Calculated properties

beta-gallium sesquioxide, K$_{\mathrm{Ga}}$ defect, charge +2, spin 2, on the Ga site with 4 O at a mean 1.84 Å, about C1 symmetry, nucleus: K with 5 O at 2.23 to 3.12 Å, part of the defect, 2.23 Å from the atom with the most spin
functional: DD-PBE0 on HSE06 geometries
remark: a lower, rearranged state exists; the ground state is unsure; the isotropic part lacks core polarization
isotropic ³⁹K hyperfine coupling a: 12.6 MHz
anisotropic ³⁹K hyperfine constant b (A∥ = a + 2b): -1.32 MHz

GaN (gallium mononitride), K$_{\mathrm{Ga}}$ defect, charge 0, spin 1, about Cs symmetry, nucleus: K with 5 N at 2.35 to 3.05 Å, part of the defect, 2.35 Å from the atom with the most spin
functional: r²SCAN on HSE06 geometries
remark: the isotropic part lacks core polarization
isotropic ³⁹K hyperfine coupling a: 8.85 MHz
anisotropic ³⁹K hyperfine constant b (A∥ = a + 2b): 2.56 MHz